First-principles data

reaction Sc(N(CH3)2)3* → Sc(CH3NCH2)(N(CH3)2)2* + H* on Al/Sc-terminated Al3Sc(111) precovered with 10.3 Sc per nm², surface cell area 2.03 nm²
functional: r2SCAN+rVV10//rev-vdW-DF2
remark: the same calculation in rev-vdW-DF2 missed its lab check on clean surfaces' barriers; may include the slab's own magnetism; the program warned about an electronic state
activation energy (E_a) relative to the adsorbed reactant state: 0.55 eV
transition-state energy relative to the gas-phase reactant: -4.43 eV
TS energy shift, covered minus clean surface, gas-referenced: -2.28 eV

one Sn atom on free-standing monolayer 1H-MoS2 with Re in place of one Mo, where it lands, in a periodic sheet of 81 atoms
functional: HSE06+rVV10 on r2SCAN+rVV10 geometries
HOMO level, with the atom-side vacuum level as zero: -4.60 eV
bottom empty electronic level, measured from the vacuum level on the side where the atom sits: -4.11 eV

CCHCHCHCCHCHC* → CHCHCHC* + CCHCHC* on Rh(111) precovered with 6.0 O atoms/nm², surface cell area 1.01 nm²
functional: harmonic transition-state theory on optB88-vdW//rev-vdW-DF2
remark: the same calculation in rev-vdW-DF2 missed its lab check on clean surfaces' barriers; the layer rearranges into a higher form than its reference, and a lower one may exist
log10 of the forward rate constant in s⁻¹ at 200 °C: 1.4
log10 of the forward rate constant in s⁻¹ at 300 °C: 3.5
log10 of the forward rate constant in s⁻¹ at 400 °C: 4.9

reaction RhCl(CO)2* → RhCl(CO)* + CO* on Si-terminated MnP-type RhSi(011) (axes b < a < c) precovered with 7.6 CH3 per nm², surface cell area 1.58 nm²
functional: harmonic transition-state theory on RPBE//rev-vdW-DF2
remark: the layer rearranges into a higher form than its reference, and a lower one may exist; the search may have missed a lower arrangement of the layer; the barrier may be far too high, as the top wasn't joined to the reactant; no saddle, as the path falls straight to the products; may be too fast, as any rise to the separated fragments isn't counted
log10 of the reactive sticking coefficient at 300 °C, neglecting site blocking by the layer: -15.0

MoP in P-6m2, #187, free-standing (10-10) nanofilm (thickness 0.84 nm), [0001] transport at 300 K, asymmetrically terminated film of 6 atomic planes, P-terminated top side decorated with ordered Cl adatoms at an areal density of 9.7 nm⁻², using atomic-sphere projection weights
functional: r2SCAN meta-GGA
remark: the adsorbed atoms are so close that they probably repel and overlap
ballistic conductance projected onto layer 3 from the top (P), normalised to the total: 2.0 %

I transfer to the surface (SiH2I2* → SiH2I* + I*) on the Si-terminated CoSi2(111) slab with a preadsorbed Co layer of 5.4 atoms nm⁻², surface cell area 1.12 nm²
functional: rev-vdW-DF2
remark: this method missed its lab check on clean surfaces' barriers; the saddle has no imaginary mode on a rigid slab; the barrier may be too low, as DFT didn't follow the whole path; an earlier saddle may be higher
reverse E_a relative to isolated adsorbed products: 1.55 eV
transition-state energy relative to the gas-phase reactant: -2.70 eV

amorphous In-Ga-Zn oxide (In:Ga:Zn = 2:1:2), O atom (neighbours In at 2.02 Å (which has 5 O), In at 2.16 Å (5 O), In at 2.24 Å (4 O); 3.88 Å from the defect) at an O vacancy holding one H (charge -1; as H on metal; the missing O was bonded to 3 In and 1 Ga; nearest metals Ga at 1.8 Å, In at 2.2 Å, In at 2.4 Å, In at 2.5 Å and Ga at 3.4 Å)
functional: LAK on r2SCAN geometries
remark: such values missed their lab check; a learned potential made the glass; it may ionize in a larger cell; metals trap two of the electrons, and in HSE06 such forms are almost never as stable as charge +1
¹⁷O quadrupolar coupling constant C_Q: -2.51 MHz
asymmetry parameter of the nuclear quadrupole interaction: 0.72

hydroxyl-terminated monoclinic-phase ZrO2(001) carrying 7.5 bridging OH groups per nm², after 7.5 OH groups per nm² were each replaced by one Cl, 1.07 nm² surface cell
functional: r2SCAN+rVV10
mean Bader charge of added Cl bonded to 2 Zr: -0.68 e
d(Cl-Zr), mean for added Cl bonded to 2 Zr: 2.634 angstrom

hydroxylated (001) face of monoclinic-phase HfO2 bearing 7.6 bridging OH groups per square nanometer, Cl atom (bonded to Hf of the surface; accepting an H bond from O) of reacted AlCl3 (split into AlCl2 (on Hf and O) and Cl (on Hf)), adsorbate coverage of 0.95 per nm²
functional: HSE06 ΔSCF on r2SCAN+rVV10 geometries
remark: not checked against measurements; other products may be lower
Cl 2p3/2 binding energy minus that of Cl bonded to Al in gaseous AlCl3: -3.77 eV

diamond-cubic Ge in Fd-3m, Cr on Ge's site, at the measured lattice, charge -1, spin 3/2, about C3v symmetry, nucleus: Ge with 4 Ge at 2.45 to 2.46 Å, 3.97 Å from the atom with the most spin, mean of 6 alike
functional: r2SCAN on HSE06 geometries
remark: may be spin-contaminated; sensitive to the k-mesh; the isotropic part lacks core polarization
isotropic component of the germanium-73 hyperfine tensor: -2.38 MHz
⁷³Ge axial hyperfine parameter b (defined by A∥ = a + 2b): 0.22 MHz

amorphous-phase In2O3, O atom (bonded to 4 In; 3.04 Å from the defect) at an O vacancy (charge +2; the missing O was bonded to 3 In; nearest metals In at 2.3 Å, In at 2.3 Å, In at 2.6 Å, In at 3.0 Å and In at 3.5 Å)
functional: HSE06 on r2SCAN geometries
remark: such values missed their lab check; a learned potential made the glass; includes a lasting rearrangement of the glass
¹⁷O quadrupolar coupling constant C_Q: 2.45 MHz

BaTiO3 perovskite, 2 Ba replaced by K and 2 Ti replaced by Ta, 8 formula units, single SQS, zero stress, Cm, pseudocubic a ≤ b ≤ c, monodomain, 0 K, clamped
functional: DFT-LDA
remark: the same calculation in r2SCAN+rVV10 missed its lab check; seems to include a switch that may be irreversible; the cell is polar, so this may be a frozen ferroelectric's response
dielectric constant along b between fields of ±1 MV/cm: 179
electric-field-induced polarisation at 1 MV/cm along the stiffer of +b and −b: 5.62 μC/cm2
stored energy density at 1 MV/cm along the b axis for the stiffer field polarity: 2.67 J/cm³
induced polarization along b at 1 MV/cm for the field polarity with the larger response: 25.92 μC/cm2
energy storage density at 1 MV/cm along b, in the softer direction: 9.24 J/cm³

ZrSiO4 in I4_1/amd, #141, defect pair of a missing O atom and a missing O atom, q = -3, S = 1/2, approximately C1 symmetry
functional: DD-PBE0 on HSE06 geometries
spin population summed over all O atoms: 0.19 electrons
spin population summed over all Si atoms: 0.07 electrons
spin population summed over all Zr atoms: 0.73 electrons

MgZnO2 (Pmc21) with 6.25% of the Zn sites occupied by Mo (1.3×10²¹ cm⁻³), ordered alloy, periodic array of neutral dopants, at the undoped r2SCAN lattice, site symmetry 1, no spin-orbit coupling
functional: LAK on r2SCAN geometries
remark: not checked against measurements; another form is close in energy, and other methods may prefer it; its carriers are neither clearly free nor bound
calculated mean energy of the lowest majority-spin Mo d gap level relative to the VBM: 1.89 eV
calculated bottom of the lowest majority-spin Mo d level in the gap (above the valence band edge): 1.80 eV
calculated top of the lowest majority-spin Mo-d gap state relative to the VBM: 1.99 eV
occupancy of the lowest-energy majority-spin Mo d level within the gap: 100 %
share on Mo of the lowest majority-spin Mo d level in the gap: 79 %

NiSi2 in Fm-3m, #225, Cu diffusion by exchange with a vacancy, on the Ni sublattice, in a pair with one Ni vacancy
functional: RPBE on r2SCAN geometries
remark: not checked against measurements; an upper bound; activation energies built on it missed their lab check
activation energy for migration in three dimensions: 2.91 eV
highest transition-state energy among the impurity hops, referenced to the ground-state impurity–vacancy complex: 2.28 eV

A-type La2O3, C substitutional on O, μ_tot(q = +2) = 2 μB, μ_tot(q = +1) = 1 μB
functional: HSE06 hybrid DFT
remark: one charge is never the lowest (negative U); such values missed their lab check
PL FWHM (0 K, electron capture, initial charge +2): 0.44 eV

GaN (10-10) slab with every top Ga bonded to one NH2 and every top N to one H, after swapping 1.0 NH2/nm² for F, 0.99 nm² surface cell
functional: r2SCAN+rVV10
remark: from a provisional projection
bond-averaged F-Ga ICOHP for added F atoms with Ga coordination number 1: -6.46 eV
average F–Ga ICOBI of added F atoms coordinated to 1 Ga: 0.58

gaseous InMe2Ph, name: dimethyl(phenyl)indium
functional: G0W0@ωB97X-D3(BJ)//ωB97X-D3(BJ)
remark: not checked against measurements
binding energy of occupied level 8, counted from the highest, with levels of like energy grouped: 13.8 eV
binding energy of occupied level 9, counted from the highest, with levels of like energy grouped: 14.2 eV
binding energy of occupied level 10, counted from the highest, with levels of like energy grouped: 14.6 eV
binding energy of occupied level 11, counted from the highest, with levels of like energy grouped: 15.2 eV
binding energy of occupied level 12, counted from the highest, with levels of like energy grouped: 16.9 eV
binding energy of occupied level 13, counted from the highest, with levels of like energy grouped: 19.1 eV

polar orthorhombic (Pca21) HfO2 with Al on 6.25% of the cation sites, Gd on 6.25% of the cation sites and compensating vacancies on 3.12% of the O sites, stress-free, one quasi-random Hf28Al2Gd2O62 cell, uniform polarization reversal with oxygen crossing the cation planes, through Pbcm
functional: r2SCAN+rVV10
remark: not checked against measurements; the polar phase is strongly distorted
ferroelectric switching energy barrier: 165.8 meV per formula unit
energy of the switched state relative to the initial state, with the dopant sites unchanged: 25.3 meV per formula unit
P_s = ΔP/2 along the c axis: 85.2 μC/cm2

amorphous InGaZnO4, reaction In-O + H2S → In-SH + H-O of one molecule with one In-O bond, at one 2.23 Å bond picked for a low transition state, with the attacked In bonded to 6 O, and the leaving O to 1 Ga, 2 Zn and 1 In at angles of 95°, 123° and 126° to the bond
functional: r2SCAN on r2SCAN+rVV10 geometries
remark: the same calculation in r2SCAN+rVV10 missed its lab check on reaction energies; a learned potential made the glass; other bonds change too; the search is unsure in glasses with a metal; the molecule falls apart with no barrier
ΔE_rxn (vs. free molecule + empty glass, negative = favourable): 0.35 eV

gaseous Hf(O)H, name: hydridooxohafnium
functional: r2SCAN-D4//ωB97X-D3(BJ)
adiabatic electron affinity (EA_a): 1.23 eV

bare Mo(110), band of the symmetric Mo-C stretch of CH2 bonded to C and three Mo (mixed with the skeletal bend at CH2 bonded to C and three Mo; skeletal bend at Mo bonded to C and 10 Mo; one mode per cell) at the reacting site after the step ZnEt2 → ZnEt* + Et*, 1.1 nm² cell
functional: r2SCAN+rVV10
remark: not checked against measurements; the product may have lower forms
integrated IR absorption intensity per cell, polarised along the surface normal: 0.0 km/mol

interstitial H in non-crystalline Ga-Zn oxide of metal ratio Ga:Zn = 1:5, E_F at the CBM, referenced to ½H2
functional: HISS
remark: a learned potential made the glass; not checked against measurements
sample-to-sample standard deviation of E_form at the most favourable site, charge state +1: 0.19 eV

zinc-blende Si0.5Ge0.5 in F-43m, #216, defect pair of a missing Si atom and an O interstitial, ordered compound, not a random alloy, M_tot(q = 0) = 0 μB, M_tot(q = -1) = 1 μB
functional: DD-r2SCAN
remark: the same atoms are lower as another defect; such barriers missed their lab check, and real ones can be far lower
Marcus barrier for conduction-band electron capture by the 0 charge state: 0.66 eV
Marcus barrier for hole capture in charge state -1: 0.29 eV